First-principles data

* breithauptite (nickel antimonide): r2SCAN total solar absorptance of a smooth, flat surface 37 %, Q_LSP (−ε′/ε″) at 250 nm 0.48, reflectance R at λ = 250 nm 52 %, luminous transmittance in daylight (10 nm film) 33 %, absolute reflectance anisotropy between polarizations at 250 nm 2 points, middle principal plasma frequency normalised by the highest 1
* PdSn₂ (space group Cmce): r2SCAN total solar absorptance of a smooth, flat surface 34 %, Q_LSP (−ε′/ε″) at 250 nm 0.59, reflectance R at λ = 250 nm 54 %, luminous transmittance in daylight (10 nm film) 13 %
* Ag₂SbTe₃ (space group P3̄m1): r²SCAN+rVV10 total solar absorptance of a smooth, flat surface 39 %, Q_LSP (−ε′/ε″) at 633 nm 0.00, reflectance R at λ = 633 nm 57 %, luminous transmittance in daylight (10 nm film) 12 %, absolute reflectance anisotropy between polarizations at 633 nm 15 points, average interband ε2 from 800 to 2500 nm 20.5
* YTe₅ (space group P4/nmm): r²SCAN+rVV10 total solar absorptance of a smooth, flat surface 32 %, Q_LSP (−ε′/ε″) at 633 nm 2.23, reflectance R at λ = 633 nm 71 %
* MgIrPt₆ (space group Fm3̄m): r2SCAN total solar absorptance of a smooth, flat surface 21 %, Q_LSP (−ε′/ε″) at 633 nm 1.19, reflectance R at λ = 633 nm 78 %, luminous transmittance in daylight (10 nm film) 21 %, absolute reflectance anisotropy between polarizations at 633 nm 0 points, middle principal plasma frequency normalised by the highest 1
* W₃Be₂B₂ (space group Imm2): r2SCAN total solar absorptance of a smooth, flat surface 40 %, Q_LSP (−ε′/ε″) at 633 nm 0.00, reflectance R at λ = 633 nm 52 %, absolute reflectance anisotropy between polarizations at 633 nm 5 points, middle principal plasma frequency normalised by the highest 0.83
* PdBi₂ (space group Fm3̄m): r²SCAN+rVV10 total solar absorptance of a smooth, flat surface 28 %, Q_LSP (−ε′/ε″) at 800 nm 0.63
* Hg4ZrCl6 (space group P-31m): r²SCAN+rVV10 total solar absorptance of a smooth, flat surface 56 %, Q_LSP (−ε′/ε″) at 633 nm 0.00, reflectance R at λ = 633 nm 39 %, luminous transmittance in daylight (10 nm film) 73 %, absolute reflectance anisotropy between polarizations at 633 nm 26 points, middle principal plasma frequency normalised by the highest 1
* CaPt2Al2 (space group I4/mmm): r2SCAN total solar absorptance of a smooth, flat surface 28 %, Q_LSP (−ε′/ε″) at 633 nm 1.19, reflectance R at λ = 633 nm 75 %, luminous transmittance in daylight (10 nm film) 36 %, absolute reflectance anisotropy between polarizations at 633 nm 6 points, average interband ε2 from 800 to 2500 nm 34.7
* Ca₂In₃Al (space group P3m1): r2SCAN total solar absorptance of a smooth, flat surface 42 %, Q_LSP (−ε′/ε″) at 300 nm 1.09, reflectance R at λ = 300 nm 65 %, luminous transmittance in daylight (10 nm film) 11 %
* Li3In4Ge4 (space group P-43m): r2SCAN total solar absorptance of a smooth, flat surface 59 %, Q_LSP (−ε′/ε″) at 300 nm 0.42, reflectance R at λ = 300 nm 60 %, luminous transmittance in daylight (10 nm film) 35 %, absolute reflectance anisotropy between polarizations at 300 nm 0 points
* antimony phosphide (space group Fm3̄m): r2SCAN total solar absorptance of a smooth, flat surface 13 %, Q_LSP (−ε′/ε″) at 633 nm 1.53, reflectance R at λ = 633 nm 86 %, luminous transmittance in daylight (10 nm film) 10 %, absolute reflectance anisotropy between polarizations at 633 nm 0 points, average interband ε2 from 800 to 2500 nm 168.6